First-principles data

amorphous In-Zn mixed oxide with a molar In-to-Zn ratio of 5:1, O atom (neighbours In at 2.08 Å (which has 5 O), In at 2.12 Å (5 O), In at 2.15 Å (6 O); 3.88 Å from the defect) at an O vacancy (charge 0; the missing O was bonded to 3 In; nearest metals In at 1.6 Å, In at 1.7 Å, In at 2.0 Å and In at 3.8 Å) by r²SCAN ΔSCF (remark: not checked against measurements; a learned potential made the glass) => XPS chemical shift ΔE_b of the O 1s level relative to its mean in the defect-free film -0.72 eV
clean (110) face of SnO₂ in the rutile structure, O atom (in C5H7O2; bonded to C, and to Sn of the surface; one of 2 alike) of reacted acetylacetone (enol) (split into C5H7O2 (on Sn) and H (on O)), adsorbed at a surface density of 0.78 × 10¹⁴ per cm² by HSE06 ΔSCF on r²SCAN+rVV10 geometries (remark: not checked against measurements; other products may be lower) => O 1s core-electron binding energy (CEBE) shift referenced to O attached to C in an isolated Hacac molecule 0.58 eV
Al₂O₃/GaN(0001), O atom (bonded to 3 Al at 1.75 to 1.92 Å; 2.6 Å from the defect's centre; 2.8 Å into the amorphous Al2O3 from the interface at the Ga face (0001) of GaN) at an O vacancy with added 2 F (charge 0; 0.7 Å into the amorphous Al2O3 from the interface at the Ga face (0001) of GaN) in a stack by r²SCAN ΔSCF on HSE06 geometries (remark: atoms' shifts narrowly missed their lab check; one small model of the interface; the glass has partly ordered) => E_B − ⟨E_B⟩ for O 1s (average taken inside the amorphous Al₂O₃ without the defect) -0.03 eV
rock-salt magnesium oxide, F-for-O substitution neighboring a F-for-O substitution, charge 0, atom: O with 6 Mg at 2.04 to 2.17 Å, 3.4 Å from the defect by HSE06 ΔSCF on r²SCAN geometries (remark: such values missed their lab check) => O 1s binding energy shift with respect to the pristine bulk -0.63 eV
SiO2 on Si(001), O atom (bonded to 1 C at 1.42 Å and 1 Si at 1.61 Å with an angle of 121°; bonded to the added C; 3.9 Å into the amorphous SiO2 from the interface) at an O dangling bond (backed by one Si) with added CH3 (charge 0; 4.8 Å into the amorphous SiO2 from the interface) in a stack by HSE06 ΔSCF (remark: atoms' shifts narrowly missed their lab check; one small model of the interface) => E_B − ⟨E_B⟩ for O 1s (average taken inside the amorphous SiO₂ without the defect) -0.29 eV
amorphous In-Ga mixed oxide with a molar In-to-Ga ratio of 1:5, O atom (neighbours Ga at 1.81 Å (which has 4 O), Ga at 1.86 Å (4 O), Ga at 1.93 Å (5 O)), quenched sample no. 5, free of defects by HSE06 ΔSCF on r²SCAN geometries (remark: not checked against measurements; a learned potential made the glass) => XPS chemical shift ΔE_b of the O 1s level relative to its mean in the defect-free film 0.02 eV
a-SiO₂-coated a-InGaZnO₄, O atom (bonded to 1 W at 1.81 Å, 1 Ga at 1.91 Å and 1 In at 2.34 Å; bonded to the added W; 6.3 Å into the amorphous InGaZnO4 from the other interface) at W on Ga's site with added H (charge +4; 6.8 Å into the amorphous InGaZnO4 from the interface) in a stack by HSE06 ΔSCF (remark: atoms' shifts narrowly missed their lab check; one small model of the interface; includes a wider rearrangement of the stack; an unsure alignment) => E_B − ⟨E_B⟩ for O 1s (average taken inside the amorphous InGaZnO₄ without the defect) 2.23 eV
Al₂O₃/Ge(001) stack, O atom (bonded to 2 Al at 1.88 to 1.93 Å and 1 Ge at 1.89 Å; 3.4 Å from the defect's centre; 1.2 Å into the amorphous Al2O3 from the interface) at a Ge dangling bond (backed by three Ge) with N in place of the Ge (charge 0; 1.1 Å into the Ge from the interface) in a stack by r²SCAN ΔSCF on HSE06 geometries (remark: atoms' shifts narrowly missed their lab check; one small model of the interface) => E_B − ⟨E_B⟩ for O 1s (average taken inside the amorphous Al₂O₃ without the defect) -0.50 eV
α-tin monoxide, K-for-Sn substitution neighboring the H interstitial, charge 0, atom: O with 3 Sn at 2.14 to 2.16 Å and 1 K at 2.60 Å, 2.6 Å from the defect by HSE06 ΔSCF on r²SCAN geometries (remark: such values missed their lab check) => O 1s binding energy shift with respect to the pristine bulk -0.39 eV
a-InGaZnO₄ (6.9 OH/nm²), O atom (in C5H8InO3; bonded to C and In; one of 2 alike) of the adsorbed product of the step O-In(acac)2* + H2O → O-In(OH)(acac)* + Hacac (earlier: In(acac)3 binds at O-H and loses acac as Hacac), adsorbed at a surface density of 0.86 × 10¹⁴ per cm² by HSE06 ΔSCF on r²SCAN+rVV10 geometries (remark: its lab check passed, but had no case like this; one small patch, and a learned potential made the glass; the surface is metastable, as it has a lower form; the product may have lower forms) => E_B(O 1s) − E_B(substrate O 1s) 1.67 eV
β-Ga₂O₃ (010) surface without adsorbates, O atom (bonded to C, and to 2 Ga of the surface) of intact adsorbed HCOOH, adsorbed at a surface density of 0.73 × 10¹⁴ per cm² by r²SCAN ΔSCF on r²SCAN+rVV10 geometries (remark: not checked against measurements; the surface is metastable, as it has a lower form; at best metastable, as a reacted form is lower; a bond of the surface opens) => E_B(O 1s) − E_B(O 1s, O bonded to C in HCOOH gas) -1.44 eV, initial-state contribution to the oxygen 1s chemical shift from oxygen bonded to carbon in HCOOH vapour 1.07 eV, electronic relaxation part of the oxygen 1s XPS shift, referenced to O attached to C in HCOOH vapour -2.51 eV
a-HfO₂-coated a-InGaZnO₄, O atom (bonded to 1 Ga at 1.83 Å and 2 Zn at 1.91 to 1.97 Å; 4.8 Å from the defect's centre; 1.4 Å into the amorphous InGaZnO4 from the interface) at an O vacancy (charge 0; 2.4 Å into the amorphous InGaZnO4 from the interface) in a stack by PBEsol ΔSCF on HSE06 geometries (remark: atoms' shifts narrowly missed their lab check; one small model of the interface; includes a wider rearrangement of the stack; atoms move off their sites; not converged with the cell's size) => ΔE_B(O 1s) relative to the same atom in the defect-free system -0.14 eV, O 1s core-level shift in the initial-state approximation, with respect to the same atom in the absence of the defect -0.10 eV
amorphous Al2O3 on monolayer MoS2, O atom (bonded to 2 Al at 1.72 to 1.74 Å with an angle of 119°; 3.1 Å from the defect's centre; 1.6 Å into the amorphous Al2O3 from the interface) at an O dangling bond (backed by two Al) (charge -1; 1.1 Å into the amorphous Al2O3 from the interface) in a stack by PBEsol ΔSCF on HSE06+D3(BJ) geometries (remark: atoms' shifts narrowly missed their lab check; one small model of the interface; includes a wider rearrangement of the stack) => ΔE_B(O 1s) relative to the same atom in the defect-free system -0.98 eV, O 1s core-level shift in the initial-state approximation, with respect to the same atom in the absence of the defect -0.93 eV, final-state contribution to the O 1s core-level shift relative to the same atom without the defect -0.05 eV
amorphous 3:2:1 indium-gallium-zinc oxide, O atom (of a hydroxyl; neighbours Ga at 1.97 Å (which has 5 O), In at 2.22 Å (6 O), In at 2.47 Å (6 O); H at 0.975 Å; 0.97 Å from the defect) at interstitial H (charge +1; as a hydroxyl; nearest metals Ga at 2.4 Å, In at 2.6 Å, Ga at 2.7 Å, Ga at 2.7 Å and In at 3.2 Å) by r²SCAN ΔSCF (remark: a learned potential made the glass; without the cell's charged background, about 0.2 eV higher per unit of positive charge) => XPS chemical shift ΔE_b of the O 1s level relative to its mean in the defect-free film 1.50 eV
hydroxylated anatase TiO₂(001) surface (4.7 terminal OH/nm²), O atom (in C2H3O2; bonded to C; accepting 2 H bonds from O) of the adsorbed product of the step OH* + AcOH → OAc* + H2O, adsorbed at a surface density of 0.78 × 10¹⁴ per cm² by HSE06 ΔSCF on r²SCAN+rVV10 geometries (remark: not checked against measurements; the real surface's full reconstruction is left out; the product may have lower forms) => E_B(O 1s) − E_B(O 1s, O bonded to C in AcOH gas) -0.87 eV
HfO₂/SiO₂ on Si₀.₅Ge₀.₅(001) pseudomorphically strained to Si, O atom (bonded to 2 Si at 1.64 to 1.65 Å with an angle of 167°; 2.6 Å into the amorphous SiO2 from the Si0.5Ge0.5/SiO2 interface at the channel's lower face) in a stack by r²SCAN ΔSCF on HSE06 geometries (remark: atoms' shifts narrowly missed their lab check; one small model of the interface; the alloy is an ordered stand-in) => O 1s core-electron binding-energy shift ΔE_b against the interior average of the amorphous SiO₂ on the top face of the channel 0.15 eV
amorphous Ga-Zn mixed oxide with a molar Ga-to-Zn ratio of 1:5, O atom (neighbours Ga at 1.85 Å (which has 4 O), Zn at 1.91 Å (4 O), Zn at 2.04 Å (4 O), Zn at 2.09 Å (4 O)), quenched sample no. 5, free of defects by HSE06 ΔSCF on r²SCAN geometries (remark: not checked against measurements; a learned potential made the glass) => XPS chemical shift ΔE_b of the O 1s level relative to its mean in the defect-free film 0.42 eV
a-Al₂O₃-coated a-InGaZn₄O₇, O atom (bonded to 3 In at 2.07 to 2.15 Å; 2.4 Å from the defect's centre; 2.6 Å into the amorphous InGaZn4O7 from the interface) at an O vacancy (charge 0; 1.4 Å into the amorphous InGaZn4O7 from the interface) in a stack by r²SCAN ΔSCF on HSE06 geometries (remark: atoms' shifts narrowly missed their lab check; one small model of the interface) => E_B − ⟨E_B⟩ for O 1s (average taken inside the amorphous InGaZn₄O₇ without the defect) -0.42 eV
A-type lanthanum oxide, F-for-O substitution neighboring a Zr-for-La substitution, charge 0, on the O site with 6 La at 2.73 Å, atom: O with 1 Zr at 2.13 Å and 4 La at 2.72 to 2.77 Å, 2.1 Å from the defect by PBEsol ΔSCF on r²SCAN geometries (remark: such values missed their lab check) => O 1s core-level shift relative to the same site in the perfect crystal 0.45 eV, O 1s core-level shift with respect to the site-averaged pristine bulk value 0.19 eV
α-quartz germanium dioxide, Al-for-Ge substitution neighboring an Y-for-Ge substitution, charge 0, atom: O with 1 O at 1.50 Å, 1 Al at 1.87 Å and 1 Y at 2.26 Å, bonded to the defect's own O by HSE06 ΔSCF on r²SCAN geometries (remark: such values missed their lab check) => O 1s binding energy shift with respect to the pristine bulk 1.26 eV
amorphous 1:4:1 indium-gallium-zinc oxide, O atom (neighbours Ga at 1.91 Å (which has 4 O), Zn at 2.06 Å (3 O), Ga at 2.08 Å (5 O), In at 2.16 Å (5 O); 2.48 Å from the defect) at interstitial H (charge -1; as H on metal; nearest metals Zn at 1.6 Å, Ga at 1.8 Å, Ga at 2.4 Å, Ga at 2.8 Å and Ga at 2.9 Å) by HSE06 ΔSCF on r²SCAN geometries (remark: not checked against measurements; a learned potential made the glass; usually not the lowest form at this charge; includes a lasting rearrangement of the glass; without the cell's charged background, about 0.2 eV higher per unit of positive charge) => XPS chemical shift ΔE_b of the O 1s level relative to its mean in the defect-free film -0.04 eV
a-Al₂O₃-coated a-InGaZnO₄, O atom (bonded to 3 Al at 1.80 to 1.90 Å; 2.8 Å from the defect's centre; 1.0 Å into the amorphous Al2O3 from the interface) at an O vacancy with added F (charge +1; 0.9 Å into the amorphous Al2O3 from the interface) in a stack by r²SCAN ΔSCF on HSE06 geometries (remark: atoms' shifts narrowly missed their lab check; one small model of the interface; includes a wider rearrangement of the stack; atoms move off their sites) => ΔE_B(O 1s) relative to the same atom in the defect-free system 1.65 eV
amorphous Ga-Zn mixed oxide with a molar Ga-to-Zn ratio of 1:1, O atom (neighbours Ga at 1.80 Å (which has 4 O), Ga at 1.89 Å (5 O), Zn at 1.99 Å (5 O); 2.7 Å from the defect) at interstitial H (charge -1; as H on metal; nearest metals Ga at 1.6 Å, Ga at 2.5 Å, Zn at 2.7 Å, Ga at 2.8 Å and Zn at 3.0 Å) by HSE06 ΔSCF on r²SCAN geometries (remark: not checked against measurements; a learned potential made the glass; usually not the lowest form at this charge; includes a lasting rearrangement of the glass; without the cell's charged background, about 0.2 eV higher per unit of positive charge) => XPS chemical shift ΔE_b of the O 1s level relative to its mean in the defect-free film -0.73 eV
a-SiO₂ (4.1 OH/nm²), O atom (in a molecule with no bond to the surface; bonded to C; accepting 2 H bonds from O) of intact adsorbed HCHO, adsorbed at a surface density of 0.69 × 10¹⁴ per cm² by r²SCAN ΔSCF on r²SCAN+rVV10 geometries (remark: not checked against measurements; one small patch, and a learned potential made the glass; the surface is metastable, as it has a lower form; at best metastable, as a reacted form is lower; less sure, as electrons probably drifted into a level that the hole pulls down) => E_B(O 1s) − E_B(O 1s, O bonded to C in HCHO gas) 0.15 eV, electronic relaxation part of the oxygen 1s XPS shift, referenced to O attached to C in HCHO vapour -1.43 eV
amorphous 2:3:1 indium-gallium-zinc oxide, O atom (neighbours Ga at 1.82 Å (which has 4 O), Ga at 1.84 Å (4 O), Zn at 2.09 Å (5 O)), quenched sample no. 5, free of defects by HSE06 ΔSCF on r²SCAN geometries (remark: not checked against measurements; a learned potential made the glass) => XPS chemical shift ΔE_b of the O 1s level relative to its mean in the defect-free film 0.12 eV
a-HfO₂-coated a-SiO₂, O atom (bonded to 3 Hf at 2.00 to 2.29 Å; 2.4 Å from the defect's centre; 1.7 Å into the amorphous HfO2 from the interface) at interstitial H (charge -1; 0.4 Å into the amorphous SiO2 from the interface) in a stack by PBEsol ΔSCF on HSE06 geometries (remark: atoms' shifts narrowly missed their lab check; one small model of the interface; includes a wider rearrangement of the stack; not converged with the cell's size) => E_B − ⟨E_B⟩ for O 1s (average taken inside the amorphous HfO₂ without the defect) -0.71 eV, initial-state component of the O 1s binding-energy shift, referenced to the average peak position inside the pristine a-HfO₂ -0.68 eV
amorphous 10:1:1 indium-gallium-zinc oxide, O atom (of a hydroxyl; neighbours In at 2.10 Å (which has 6 O), In at 2.26 Å (6 O), In at 2.32 Å (5 O); H at 0.975 Å; 0.98 Å from the defect) at two interstitial H from a split H2 (charge 0; as one H on metal and a hydroxyl; the metals nearest to either H are In at 1.9 Å, In at 2.0 Å, In at 2.5 Å, In at 2.6 Å and In at 2.7 Å) by LAK ΔSCF on r²SCAN geometries (remark: a learned potential made the glass) => XPS chemical shift ΔE_b of the O 1s level relative to its mean in the defect-free film 1.86 eV
amorphous Al2O3 on amorphous In3GaZn2O8, O atom (bonded to 3 Al at 1.76 to 1.91 Å; 2.7 Å from the defect's centre; 4.2 Å into the amorphous Al2O3 from the interface) at an O vacancy with added F (charge +1; 1.8 Å into the amorphous Al2O3 from the interface) in a stack by PBEsol ΔSCF on HSE06 geometries (remark: atoms' shifts narrowly missed their lab check; one small model of the interface; includes a wider rearrangement of the stack) => E_B − ⟨E_B⟩ for O 1s (average taken inside the amorphous Al₂O₃ without the defect) 0.62 eV, initial-state component of the O 1s binding-energy shift, referenced to the average peak position inside the pristine a-Al₂O₃ 0.58 eV, final-state shift ΔE_FS(O 1s) vs. the mean line inside a-Al₂O₃ without the defect 0.04 eV
clean (0001) surface of ruthenium, O atom (bonded to H and P; one of 2 alike) of intact adsorbed BuPO3H2, adsorbed at a surface density of 0.63 × 10¹⁴ per cm² by r²SCAN ΔSCF on r²SCAN+rVV10 geometries (remark: not checked against measurements) => core-level O 1s binding-energy shift (relative to O bonded to H and P in gaseous BuPO3H2, after adding the adsorbate-free surface's work function) -1.45 eV, initial-state part of the O 1s shift (relative to O bonded to H and P in gaseous BuPO3H2, after adding the adsorbate-free surface's work function) 1.23 eV, final-state (screening) part of the O 1s shift (relative to O bonded to H and P in gaseous BuPO3H2, after adding the adsorbate-free surface's work function) -2.68 eV
amorphous In-Ga mixed oxide with a molar In-to-Ga ratio of 1:1, O atom (neighbours Ga at 1.90 Å (which has 4 O), Ga at 1.96 Å (4 O), In at 2.13 Å (5 O)), quenched sample no. 8, free of defects by r²SCAN ΔSCF (remark: not checked against measurements; a learned potential made the glass) => XPS chemical shift ΔE_b of the O 1s level relative to its mean in the defect-free film 0.22 eV
TiN(111)/orthorhombic Hf₀.₅Zr₀.₅O₂/TiN(111) stack, O atom (bonded to 2 Zr at 1.99 to 2.15 Å and 1 Ti at 2.09 Å; 3.0 Å from the defect's centre; 1.9 Å into the orthorhombic Hf0.5Zr0.5O2 from the electrode's outer plane that the polarization points towards) at interstitial H (1.8 Å into the orthorhombic Hf0.5Zr0.5O2 from the electrode's outer plane that the polarization points towards) in a stack by PBEsol ΔSCF on r²SCAN geometries (remark: atoms' shifts narrowly missed their lab check; one small model of the interface; the stack's own moments are left out) => ΔE_B(O 1s) relative to the same atom in the defect-free system -0.52 eV, O 1s core-level shift in the initial-state approximation, with respect to the same atom in the absence of the defect -0.59 eV, final-state contribution to the O 1s core-level shift relative to the same atom without the defect 0.07 eV
amorphous 5:1:6 indium-gallium-zinc oxide, O atom (of a hydroxyl; neighbours In at 2.17 Å (which has 5 O), Zn at 2.25 Å (5 O), In at 2.37 Å (5 O); H at 0.973 Å; 0.97 Å from the defect) at an O vacancy holding two H (charge +2; as one H on metal and a hydroxyl; the missing O was bonded to 1 In and 2 Zn; nearest metals Zn at 1.9 Å, Zn at 2.0 Å, In at 2.2 Å, Zn at 2.7 Å and Zn at 3.1 Å) by HSE06 ΔSCF on r²SCAN geometries (remark: a learned potential made the glass; without the cell's charged background, about 0.2 eV higher per unit of positive charge) => XPS chemical shift ΔE_b of the O 1s level relative to its mean in the defect-free film 1.34 eV